DFT results

* clean Pt(111), (2,4-dimethylpentadienyl)(ethylcyclopentadienyl)ruthenium adsorbed, 1.07 nm² cell: transition-state theory on rev-vdW-DF2//r²SCAN+rVV10 (remark: this method missed its lab check on desorption; its electronic state is in doubt; the adsorbed molecule has a nearly broken bond) Arrhenius desorption activation energy of the intact molecule at 250 °C 2.56 eV, lg(k<sub>des</sub>/s⁻¹), molecular desorption, T = 150 °C -10.2, lg(k<sub>des</sub>/s⁻¹), molecular desorption, T = 250 °C -4.4, lg(k<sub>des</sub>/s⁻¹), molecular desorption, T = 350 °C -0.4, lg(k<sub>des</sub>/s⁻¹), molecular desorption, T = 450 °C 2.4
* clean W(110), reaction MoOF4 → MoOF4* (between the inhibitors) at a full inhibitor layer of butanethiol (bound by BuSH → C4H9S* + ½ H2; 6.1 per nm²), less one molecule per cell,, 1.48 nm² cell, gas at 10 Pa: transition-state theory on optB88-vdW//r²SCAN+rVV10 (remark: not checked against measurements; from a constrained structure, not a true saddle; the adsorbed precursor is ionized, so this holds only at about one per cell; the reference layer relaxed to a lower form; the top may be a constrained point on the way into the layer; with estimated vibrations) log10 of the rate constant from the adsorbed state in s⁻¹ at 400 °C 9.9
* (001)-oriented monoclinic HfO<sub>2</sub> with an aminated surface of 3.8 NH<sub>2</sub> bridges and 3.8 OH bridges per nm², reaction [C4H9S]* + HfCl4 → Cl* + [C4H9S]HfCl3 at a full inhibitor layer of butanethiol (bound by BuSH + NH2* → C4H9S* + NH3; 3.8 per nm²), 1.06 nm² cell: optB88-vdW//r²SCAN+rVV10 (remark: not checked against measurements; in the adsorbed product the ligand only bridges to the surface; the slab has a lower form) energy change of reaction from isolated reactants to adsorbed products 0.18 eV
* amorphous TiO2 with 4.1 OH per nm², carrying the product of O-H* + Mo(MeCp)(CO)2(NO) → O-Mo(CO)2(NO)* + MeCpH, reaction Mo(CO)2(NO)* + H2 → Mo(CO)(NO)(H2)* + CO, 1.46 nm² cell: r²SCAN+rVV10 (remark: not checked against measurements; one patch of a glass that a learned potential made) reaction barrier from the adsorbed state 2.06 eV, apparent activation energy relative to the separated reactants 1.71 eV, energy change of reaction from isolated reactants to adsorbed products 1.24 eV, reaction energy from the separated reactants to the separated products 1.38 eV, energy required to desorb the gaseous product 0.14 eV
* amorphous SiO<sub>2</sub> dried to 1.4 free OH per nm², with strained Si atoms exposed, H2 adsorbed on a full inhibitor layer of aniline (bound by aniline → C6H6N* + H*; 1.4 per nm²), 1.45 nm² cell: transition-state theory on rev-vdW-DF2//r²SCAN+rVV10 (remark: r2SCAN+rVV10 missed its lab check on layers' densities and losses; one patch of a glass that a learned potential made; the slab has a lower form) lg(k<sub>des</sub>/s⁻¹), molecular desorption, T = 450 °C 13.2
* clean Ru(0001), reaction Ru(tmm)(CO)3 → C7H5O3Ru* + H* (by C-H scission; Ru(tmm)(CO)3 = tricarbonyl(trimethylenemethane)ruthenium) at a full inhibitor layer of imidazole (bound by imidazole → C3H3N2* + ½ H2; 4.4 per nm²), 1.57 nm² cell, gas at 10 Pa: transition-state theory on rev-vdW-DF2//r²SCAN+rVV10 (remark: not checked against measurements; assumes that the H is carried off; from a constrained structure, not a true saddle; the inhibitors move aside, over an unknown barrier; the top may be a constrained point on the way into the layer; with estimated vibrations) log10 of the site-normalised net rate (s⁻¹) at 150 °C, parallel reactions not considered -9.6, log10 of the site-normalised net rate (s⁻¹) at 250 °C, parallel reactions not considered -8.0, log10 of the site-normalised net rate (s⁻¹) at 350 °C, parallel reactions not considered -6.9
* hydroxylated m-ZrO<sub>2</sub>(-111) with 4.5 bridging OH/nm², reaction Ru(C6H6)(chd) → Ru(C6H6)* + chd (Ru(C6H6)(chd) = (benzene)(1,3-cyclohexadiene)ruthenium), 1.33 nm² cell, gas at 10 Pa: transition-state theory on ωB97M-V//r²SCAN+rVV10 (remark: r2SCAN+rVV10 missed its lab check on sticking probabilities; a lower path may exist) activation energy for reaction out of the adsorbed state from the Arrhenius equation at 250 °C 2.15 eV, log10 of the rate constant from the adsorbed state in s⁻¹ at 250 °C -7.8, log10 of the back-reaction rate constant in s⁻¹ at 250 °C 4.8, log10 of the fraction of impinging molecules that react at 250 °C -16.3
* clean Cu(111), reaction [C6H6N]* + SiH3(NSi2H6) → NSi2H6* + [C6H6N]SiH3 at a full inhibitor layer of aniline (bound by aniline → C6H6N* + ½ H2; 5.4 per nm²), less one molecule per cell,, 1.48 nm² cell: optB88-vdW//r²SCAN+rVV10 (remark: not checked against measurements; other bonds change too; the by-product is still bonded) E(intermediate with bound byproduct) − E(separated reactants) 0.11 eV
* amorphous MoO3 with 4.1 OH per nm² (a model of molybdenum's native oxide), reaction [C2H3O2]* + MoO2Cl2 → Cl* + [C2H3O2]MoO2Cl* at a full inhibitor layer of acetic acid (bound by AcOH + OH* → C2H3O2* + H2O; 4.1 per nm²), less one molecule per cell,, 1.46 nm² cell, gas at 10 Pa: transition-state theory on HSE06-D3(BJ)//r²SCAN+rVV10 (remark: not checked against measurements; a structure isn't fully relaxed; from a constrained structure, not a true saddle; one patch of a glass that a learned potential made; the product can fall back, so it assumes a further step that takes 1 s; the reference layer relaxed to a lower form; with estimated vibrations) log10 of the site-normalised net rate (s⁻¹) at 250 °C, parallel reactions not considered -4.6, log10 of the site-normalised net rate (s⁻¹) at 400 °C, parallel reactions not considered -6.7, log10 of the site-normalised net rate (s⁻¹) at 550 °C, parallel reactions not considered -8.1
* 2×1 reconstruction of Si(100) with one NH<sub>2</sub> and one H coadsorbed on each dimer and NH<sub>2</sub> at the same end of every dimer in a row, reaction Si-H* + HfCl4 → Si-HfCl3* + HCl, 1.18 nm² cell: rev-vdW-DF2//r²SCAN+rVV10 (remark: not checked against measurements) energy change of reaction from isolated reactants to adsorbed products 0.42 eV, reaction energy from the separated reactants to the separated products 0.77 eV, reaction energy from the separated reactants to the separated products, with the surface annealed 0.62 eV, energy required to desorb the gaseous product 0.35 eV
* bare cubic-phase TaN(100) with a distortion, reaction Ru(EtCp)(NC4H4) → Ru(NC4H4)* + EtCp* (Ru(EtCp)(NC4H4) = (ethylcyclopentadienyl)(pyrrolyl)ruthenium), 1.54 nm² cell: r²SCAN+rVV10 (remark: this method missed its lab check on barriers; a higher saddle may lie on the way; a structure isn't fully relaxed; crowded by its periodic images; its electronic state is in doubt; the ideal slab's distortion is peculiar to this cell) apparent activation energy relative to the separated reactants -1.92 eV
* OH-terminated a-WO<sub>3</sub> (4.1 OH/nm²) as a model for tungsten native oxide, H2 adsorbed on a full inhibitor layer of acetic acid (bound by AcOH + OH* → C2H3O2* + H2O; 3.4 per nm²), 1.46 nm² cell: transition-state theory on rev-vdW-DF2//r²SCAN+rVV10 (remark: r2SCAN+rVV10 missed its lab check on layers' densities and losses; one patch of a glass that a learned potential made; the reference surface relaxed to a lower form) Arrhenius desorption activation energy of the intact molecule at 250 °C 0.02 eV, lg(k<sub>des</sub>/s⁻¹), molecular desorption, T = 150 °C 12.4, lg(k<sub>des</sub>/s⁻¹), molecular desorption, T = 250 °C 12.5, lg(k<sub>des</sub>/s⁻¹), molecular desorption, T = 350 °C 12.5, lg(k<sub>des</sub>/s⁻¹), molecular desorption, T = 450 °C 12.5
* bare (100) face of TiN, reaction [C6H6N]* + Mo(CO)6 → [C6H6N]Mo(CO)5* + CO at a full inhibitor layer of aniline (bound by aniline → C6H6N* + ½ H2; 4.5 per nm²), less one molecule per cell,, 1.78 nm² cell: r²SCAN+rVV10 (remark: not checked against measurements; its electronic state is in doubt) reaction barrier from the adsorbed state 1.44 eV
* β-Si<sub>3</sub>N<sub>4</sub>(0001) (surface groups per nm²: 6.0 Si-H, 6.0 NH), reaction MoF6 → MoF5* + F* (opening one of the surface's Si-N bonds), 1.50 nm² cell: rev-vdW-DF2//r²SCAN+rVV10 (remark: r2SCAN+rVV10 missed its lab check on barriers; includes a rearrangement of the surface; the adsorbed molecule has a nearly broken bond; the path was followed in a higher electronic state) reaction barrier from the adsorbed state 2.68 eV
* amorphous Al<sub>2</sub>O<sub>3</sub> with 7.2 OH/nm², MoCl5 adsorbed on a full inhibitor layer of octylphosphonic acid (bound by OctPO3H2 → OctPO3H2*; 4.5 per nm²), 1.11 nm² cell, gas at 10 Pa: transition-state theory on HSE06-D3(BJ)//r²SCAN+rVV10 (remark: not checked against measurements; one patch of a glass that a learned potential made; the reference layer relaxed to a lower form; the slab has a lower form; with estimated vibrations) common logarithm of the fraction of sites occupied by the intact molecule at equilibrium at 400 °C, disregarding reactions -9.7
* hydroxylated wz-ZnO(0001) slab with a bridging OH surface density of 5.6 nm⁻², MoO2Cl2 adsorbed on a full inhibitor layer of aniline (bound by aniline + OH* → C6H6N* + H2O; 4.9 per nm²), less one molecule per cell,, 1.44 nm² cell, gas at 10 Pa: transition-state theory on HSE06-D3(BJ)//r²SCAN+rVV10 (remark: not checked against measurements; the polar slab has an unscreened field; with estimated vibrations) common logarithm of the fraction of sites occupied by the intact molecule at equilibrium at 400 °C, disregarding reactions -9.0
* clean Mo(110), reaction Ru(tmm)(CO)3 → C7H5O3Ru* + H* (by C-H scission; Ru(tmm)(CO)3 = tricarbonyl(trimethylenemethane)ruthenium) at a full inhibitor layer of ethanol (bound by EtOH → C2H5O* + ½ H2; 5.9 per nm²), less one molecule per cell,, 1.54 nm² cell, gas at 10 Pa: transition-state theory on optB88-vdW//r²SCAN+rVV10 (remark: not checked against measurements; a lower path may exist; from a constrained structure, not a true saddle; the inhibitors move aside, over an unknown barrier; the reference layer relaxed to a lower form; the top may be a constrained point on the way into the layer; with estimated vibrations) log10 of the rate constant from the adsorbed state in s⁻¹ at 250 °C 3.3
* a-Ta<sub>2</sub>O<sub>5</sub> (4.7 OH/nm²) bearing O-MoO<sub>2</sub>(acac)* formed by O-H* + MoO<sub>2</sub>(acac)2 → O-MoO<sub>2</sub>(acac)* + Hacac, reaction MoO2(acac)* + H2 → MoHO(OH)(acac)*, 1.27 nm² cell, gas at 10 Pa: transition-state theory on rev-vdW-DF2//r²SCAN+rVV10 (remark: not checked against measurements; one patch of a glass that a learned potential made; the precursor's own reaction is doubtful; the reference surface relaxed to a lower form; the slab has a lower form; with estimated vibrations) log10 of the rate constant from the adsorbed state in s⁻¹ at 250 °C -4.0
* clean NiSi(010) facet (space group No. 62 in the Pnma setting, shortest lattice vector b), MoO2Cl2 adsorbed on a full inhibitor layer of (dimethylamino)trimethylsilane (bound by SiMe3(NMe2) → SiC5H14N* + ½ H2; 0.9 per nm²), 1.13 nm² cell: transition-state theory on optB88-vdW//r²SCAN+rVV10 (remark: not checked against measurements; the slab has a lower form; with estimated vibrations) Arrhenius desorption activation energy of the intact molecule at 400 °C 2.33 eV, lg(k<sub>des</sub>/s⁻¹), molecular desorption, T = 250 °C -4.2, lg(k<sub>des</sub>/s⁻¹), molecular desorption, T = 400 °C 0.8, lg(k<sub>des</sub>/s⁻¹), molecular desorption, T = 550 °C 4.0
* native oxide of Co metal (wurtzite CoO(0001) model, 5.7 bridging OH groups per nm²), reaction [C6H6N]* + Ru(tmm)(CO)3 → [C6H6N]Ru(tmm)(CO)2* + CO (Ru(tmm)(CO)3 = tricarbonyl(trimethylenemethane)ruthenium) at a full inhibitor layer of aniline (bound by aniline + OH* → C6H6N* + H2O; 3.6 per nm²), 1.40 nm² cell: optB88-vdW//r²SCAN+rVV10 (remark: not checked against measurements; from a constrained structure, not a true saddle; this method nearly closes the oxide's gap) apparent activation energy relative to the separated reactants 3.30 eV, reaction barrier from the adsorbed state 4.12 eV
* H/4H-SiC(0001) (one H on every first-layer Si), reaction Ru(tmm)(CO)3 → Ru(tmm)(CO)2* + CO (Ru(tmm)(CO)3 = tricarbonyl(trimethylenemethane)ruthenium), 0.98 nm² cell, gas at 10 Pa: transition-state theory on rev-vdW-DF2//r²SCAN+rVV10 (remark: not checked against measurements; on the hexagonally stacked one of this polytype's two terraces) −k<sub>B</sub> d ln k<sub>des</sub>/d(1/T) of the gaseous product at 250 °C 0.05 eV, decadic logarithm of the rate constant for release of the gaseous product from the surface in s⁻¹ at 250 °C 12.8